## a-Si3N4 with 4.3 NH2/nm² and 4.3 NH/nm², reaction [C4H11N]* + MoO2Cl2 → [C4H11N]·MoO2Cl2 at a full inhibitor layer of butylamine (bound by BuNH2 → C4H11N*; 1.7 per nm²), less one molecule per cell,, surface cell area 1.16 nm², p = 10 Pa
transition-state theory on optB88-vdW//r²SCAN+rVV10 results
remark: not checked against measurements; its edge-sharing tetrahedra may be unusually reactive; one patch of a glass that a learned potential made; the reference layer relaxed to a lower form; the slab has a lower form; with estimated vibrations
base-10 logarithm of the per-site net rate in s⁻¹ at 250 °C, assuming no competing reactions: -5.3
base-10 logarithm of the per-site net rate in s⁻¹ at 400 °C, assuming no competing reactions: -2.9
base-10 logarithm of the per-site net rate in s⁻¹ at 550 °C, assuming no competing reactions: -2.4

## amorphous HfO2 surface with an OH density of 6.7 nm⁻², reaction C3H7O* → C3H6 + O* + H* at a full inhibitor layer of isopropanol (bound by iPrOH + OH* → C3H7O* + H2O; 5.0 per nm²), cell footprint 1.19 nm²
transition-state theory on HSE06-D3(BJ)//r²SCAN+rVV10 results
remark: r2SCAN+rVV10 missed its lab check on layers' densities and losses; a lower path may exist; one patch of a glass that a learned potential made; the loss may only thin the layer; with estimated vibrations
base-10 logarithm of the per-site net rate in s⁻¹ at 150 °C, assuming no competing reactions: -11.1
base-10 logarithm of the per-site net rate in s⁻¹ at 250 °C, assuming no competing reactions: -6.4
base-10 logarithm of the per-site net rate in s⁻¹ at 350 °C, assuming no competing reactions: -3.3
base-10 logarithm of the per-site net rate in s⁻¹ at 450 °C, assuming no competing reactions: -1.0

## clean (111) facet of Pt, reaction HfCl4 → HfCl3* + Cl* at a full inhibitor layer of ethanol (bound by EtOH → C2H5O* + ½ H2; 4.2 per nm²), less one molecule per cell,, surface cell area 1.67 nm², p = 10 Pa
transition-state theory on optB88-vdW//r²SCAN+rVV10 results
remark: not checked against measurements; a lower path may exist; from a constrained structure, not a true saddle; the inhibitors move aside, over an unknown barrier; the product can fall back, so it assumes a further step that takes 1 s; with estimated vibrations
base-10 logarithm of the per-site net rate in s⁻¹ at 150 °C, assuming no competing reactions: -8.6
base-10 logarithm of the per-site net rate in s⁻¹ at 250 °C, assuming no competing reactions: -6.8
base-10 logarithm of the per-site net rate in s⁻¹ at 350 °C, assuming no competing reactions: -6.2

## clean (110) facet of Mo, reaction MoO2Cl2 → MoO2Cl* + Cl* at a full inhibitor layer of hexamethyldisilazane (bound by SiMe3(NHSiMe3) → SiC3H10N* + SiC3H9*; 1.3 per nm²), less one molecule per cell,, surface cell area 1.54 nm², p = 10 Pa
transition-state theory on r²SCAN+rVV10 results
remark: not checked against measurements; an upper limit; with estimated vibrations
base-10 logarithm of the per-site net rate in s⁻¹ at 250 °C, assuming no competing reactions: 4.2
base-10 logarithm of the per-site net rate in s⁻¹ at 400 °C, assuming no competing reactions: 4.2
base-10 logarithm of the per-site net rate in s⁻¹ at 550 °C, assuming no competing reactions: 4.1

## clean (110) facet of W, reaction [C5H14NSi]* + AlMe3 → Me* + [C5H14NSi]AlMe2* (AlMe3 = trimethylaluminium) at a full inhibitor layer of (dimethylamino)trimethylsilane (bound by SiMe3(NMe2) → SiC5H14N* + ½ H2; 2.0 per nm²), surface cell area 1.48 nm², p = 10 Pa
transition-state theory on r²SCAN+rVV10 results
remark: not checked against measurements; from a constrained structure, not a true saddle; other bonds change too; the product can fall back, so it assumes a further step that takes 1 s; with estimated vibrations
base-10 logarithm of the per-site net rate in s⁻¹ at 150 °C, assuming no competing reactions: 2.2
base-10 logarithm of the per-site net rate in s⁻¹ at 250 °C, assuming no competing reactions: 1.2
base-10 logarithm of the per-site net rate in s⁻¹ at 350 °C, assuming no competing reactions: -1.1

## bare Ru(0001), reaction Hf(NEtMe)4 → C12H31HfN4* + H* (by C-H scission; Hf(NEtMe)4 = tetrakis(ethylmethylamido)hafnium) at a full inhibitor layer of acetic acid (bound by AcOH → C2H3O2* + ½ H2; 7.6 per nm²), less one molecule per cell,, 1.57 nm² cell, gas at 10 Pa
transition-state theory on optB88-vdW//r²SCAN+rVV10 results
remark: not checked against measurements; assumes that the H is carried off; with estimated vibrations
base-10 logarithm of the per-site net rate in s⁻¹ at 150 °C, assuming no competing reactions: -10.0
base-10 logarithm of the per-site net rate in s⁻¹ at 250 °C, assuming no competing reactions: -9.4
base-10 logarithm of the per-site net rate in s⁻¹ at 350 °C, assuming no competing reactions: -9.0

## hydroxylated monoclinic ZrO2(-111), with 4.5 bridging OH per nm², reaction O-H* + MoO2Cl2 → O-MoO2Cl* + HCl at a full inhibitor layer of trimethoxy(propyl)silane (bound by Si(nPr)(OMe)3 + H* → SiC5H13O2* + CH4O; 2.3 per nm²), 1.33 nm² cell, gas at 10 Pa
transition-state theory on optB88-vdW//r²SCAN+rVV10 results
remark: not checked against measurements; no saddle was found; other bonds change too; the products lie above the transition state; with estimated vibrations
base-10 logarithm of the per-site net rate in s⁻¹ at 250 °C, assuming no competing reactions: -7.7
base-10 logarithm of the per-site net rate in s⁻¹ at 400 °C, assuming no competing reactions: -6.0
base-10 logarithm of the per-site net rate in s⁻¹ at 550 °C, assuming no competing reactions: -4.9

## bare TiN(100) surface, reaction MoCp2H2 → MoH2(C5H5)* + C5H5* (MoCp2H2 = bis(cyclopentadienyl)dihydridomolybdenum) at a full inhibitor layer of acetylacetone (enol) (bound by Hacac → C5H7O2* + ½ H2; 3.4 per nm²), surface cell area 1.78 nm², p = 10 Pa
transition-state theory on r²SCAN+rVV10 results
remark: not checked against measurements; a structure isn't fully relaxed; from a constrained structure, not a true saddle; the final products' energy is unknown; with estimated vibrations
base-10 logarithm of the per-site net rate in s⁻¹ at 150 °C, assuming no competing reactions: -55.8
base-10 logarithm of the per-site net rate in s⁻¹ at 250 °C, assuming no competing reactions: -45.3
base-10 logarithm of the per-site net rate in s⁻¹ at 350 °C, assuming no competing reactions: -38.2

## amorphous WO3 with 4.1 OH per nm² (a model of tungsten's native oxide), reaction [C2H3O2]* + Hf(NMe2)4 → NMe2* + [C2H3O2]Hf(NMe2)3 (Hf(NMe2)4 = tetrakis(dimethylamido)hafnium) at a full inhibitor layer of acetic acid (bound by AcOH + OH* → C2H3O2* + H2O; 3.4 per nm²), 1.46 nm² cell, gas at 10 Pa
transition-state theory on rev-vdW-DF2//r²SCAN+rVV10 results
remark: not checked against measurements; from a constrained structure, not a true saddle; may be too low, as electrons probably enter the slab's coarsely sampled conduction band; one patch of a glass that a learned potential made; with estimated vibrations
base-10 logarithm of the per-site net rate in s⁻¹ at 150 °C, assuming no competing reactions: -16.1
base-10 logarithm of the per-site net rate in s⁻¹ at 250 °C, assuming no competing reactions: -14.1
base-10 logarithm of the per-site net rate in s⁻¹ at 350 °C, assuming no competing reactions: -12.7

## clean (001) surface of C54-type TiSi2, reaction Hf(NMe2)4 → C8H23HfN4* + H* (by C-H scission; Hf(NMe2)4 = tetrakis(dimethylamido)hafnium) at a full inhibitor layer of aniline (bound by aniline → C6H6N* + H*; 4.5 per nm²), surface cell area 1.57 nm², p = 10 Pa
transition-state theory on optB88-vdW//r²SCAN+rVV10 results
remark: not checked against measurements; a higher saddle may lie on the way; assumes that the H is carried off; the inhibitors move aside, over an unknown barrier; the slab has a lower form; with estimated vibrations
base-10 logarithm of the per-site net rate in s⁻¹ at 150 °C, assuming no competing reactions: -31.9
base-10 logarithm of the per-site net rate in s⁻¹ at 250 °C, assuming no competing reactions: -27.2
base-10 logarithm of the per-site net rate in s⁻¹ at 350 °C, assuming no competing reactions: -23.9

## methylated a-SiO2 slab modeling SiOCH, bearing 2.8 Si-CH3 groups and 1.4 OH groups per nm², reaction OH* + imidazole → N2C3H3* + H2O, surface cell area 1.45 nm², p = 10 Pa
transition-state theory on HSE06-D3(BJ)//r²SCAN+rVV10 results
remark: r2SCAN+rVV10 missed its lab check on sticking probabilities; one patch of a glass that a learned potential made; the slab may have a lower form
base-10 logarithm of the per-site net rate in s⁻¹ at 150 °C, assuming no competing reactions: -16.1
base-10 logarithm of the per-site net rate in s⁻¹ at 250 °C, assuming no competing reactions: -13.1
base-10 logarithm of the per-site net rate in s⁻¹ at 350 °C, assuming no competing reactions: -11.0
base-10 logarithm of the per-site net rate in s⁻¹ at 450 °C, assuming no competing reactions: -9.5

## amorphous Al2O3 surface with an OH density of 7.2 nm⁻², reaction O-H* + MoO2Cl2 → O-MoO2Cl* + HCl at a full inhibitor layer of HCOOH (bound by HCOOH + OH* → CHO2* + H2O; 4.5 per nm²), surface cell area 1.11 nm², p = 10 Pa
transition-state theory on ωB97M-V//r²SCAN+rVV10 results
remark: not checked against measurements; an unconfirmed saddle; one patch of a glass that a learned potential made; the slab has a lower form; with estimated vibrations
base-10 logarithm of the per-site net rate in s⁻¹ at 250 °C, assuming no competing reactions: -7.2
base-10 logarithm of the per-site net rate in s⁻¹ at 400 °C, assuming no competing reactions: -5.8
base-10 logarithm of the per-site net rate in s⁻¹ at 550 °C, assuming no competing reactions: -4.9

## clean (111) facet of Cu, reaction [C4H9S]* + Hf(OtBu)4 → OtBu* + [C4H9S]Hf(OtBu)3* (Hf(OtBu)4 = tetrakis(tert-butoxo)hafnium) at a full inhibitor layer of butanethiol (bound by BuSH → C4H9S* + ½ H2; 6.1 per nm²), less one molecule per cell,, surface cell area 1.48 nm², p = 10 Pa
transition-state theory on optB88-vdW//r²SCAN+rVV10 results
remark: not checked against measurements; a higher saddle may lie on the way; a product has no bond to the surface, and might desorb; a surface atom is drawn up, over an unknown barrier; an inhibitor lifts off the surface, over an unknown barrier; an unconfirmed saddle; the product can fall back, so it assumes a further step that takes 1 s; the separated products may be too high; with estimated vibrations
base-10 logarithm of the per-site net rate in s⁻¹ at 150 °C, assuming no competing reactions: -29.9
base-10 logarithm of the per-site net rate in s⁻¹ at 250 °C, assuming no competing reactions: -27.7
base-10 logarithm of the per-site net rate in s⁻¹ at 350 °C, assuming no competing reactions: -26.3

## native-oxide model for ruthenium consisting of a disordered RuO2 layer on Ru(0001) with 3.8 OH per square nanometre, reaction [C4H12NSi]* + Ru(tmm)(CO)3 → [C4H12NSi]Ru(tmm)(CO)2* + CO (Ru(tmm)(CO)3 = tricarbonyl(trimethylenemethane)ruthenium) at a full inhibitor layer of bis(dimethylamino)dimethylsilane (bound by SiMe2(NMe2)2 + H* → SiC4H12N* + C2H7N; 1.9 per nm²), less one molecule per cell,, surface cell area 1.57 nm², p = 10 Pa
transition-state theory on rev-vdW-DF2//r²SCAN+rVV10 results
remark: not checked against measurements; an unconfirmed saddle; its electronic state is in doubt; one patch of a glass that a learned potential made; the separated products may be too high; with estimated vibrations
base-10 logarithm of the per-site net rate in s⁻¹ at 150 °C, assuming no competing reactions: -17.5
base-10 logarithm of the per-site net rate in s⁻¹ at 250 °C, assuming no competing reactions: -14.4
base-10 logarithm of the per-site net rate in s⁻¹ at 350 °C, assuming no competing reactions: -12.3

## clean (0001) facet of Co, reaction [C2H5O]* + Hf(NMe2)4 → NMe2* + [C2H5O]Hf(NMe2)3 (Hf(NMe2)4 = tetrakis(dimethylamido)hafnium) at a full inhibitor layer of ethanol (bound by EtOH → C2H5O* + ½ H2; 5.4 per nm²), less one molecule per cell,, surface cell area 1.47 nm², p = 10 Pa
transition-state theory on r²SCAN+rVV10 results
remark: not checked against measurements; an unconfirmed saddle; the reference layer relaxed to a lower form; with estimated vibrations
base-10 logarithm of the per-site net rate in s⁻¹ at 150 °C, assuming no competing reactions: -14.8
base-10 logarithm of the per-site net rate in s⁻¹ at 250 °C, assuming no competing reactions: -13.0
base-10 logarithm of the per-site net rate in s⁻¹ at 350 °C, assuming no competing reactions: -11.8

## Cu2O(100) surface bearing 5.6 bridging OH groups per nm², representing the native oxide of copper, reaction HfCl4 → HfCl3* + Cl* at a full inhibitor layer of bis(dimethylamino)dimethylsilane (bound by SiMe2(NMe2)2 + H* → SiC4H12N* + C2H7N; 1.4 per nm²), surface cell area 1.43 nm², p = 10 Pa
transition-state theory on HSE06-D3(BJ)//r²SCAN+rVV10 results
remark: not checked against measurements; in the adsorbed product the ligand only bridges to the surface; no saddle was found; the product can fall back, so it assumes a further step that takes 1 s; the products lie above the transition state; with estimated vibrations
base-10 logarithm of the per-site net rate in s⁻¹ at 150 °C, assuming no competing reactions: -4.5
base-10 logarithm of the per-site net rate in s⁻¹ at 250 °C, assuming no competing reactions: -3.4
base-10 logarithm of the per-site net rate in s⁻¹ at 350 °C, assuming no competing reactions: -2.9

## silicon (100) surface, 2×1 dimer reconstruction, with one hydrogen atom on each dimer atom, reaction Si-H* + Ru(cymene)(chd) → Si-Ru(cymene)(chd·H)* (Ru(cymene)(chd) = (1,3-cyclohexadiene)(p-cymene)ruthenium), surface cell area 1.18 nm², p = 10 Pa
transition-state theory on rev-vdW-DF2//r²SCAN+rVV10 results
remark: this method missed its lab check on sticking probabilities; a lower path may exist; crowded by its periodic images; the path runs on past a lower product; the product can fall back, so it assumes a further step that takes 1 s; the saddle covers only part of the step; with estimated vibrations
base-10 logarithm of the per-site net rate in s⁻¹ at 150 °C, assuming no competing reactions: -10.0
base-10 logarithm of the per-site net rate in s⁻¹ at 250 °C, assuming no competing reactions: -8.6
base-10 logarithm of the per-site net rate in s⁻¹ at 350 °C, assuming no competing reactions: -9.2
base-10 logarithm of the per-site net rate in s⁻¹ at 450 °C, assuming no competing reactions: -9.9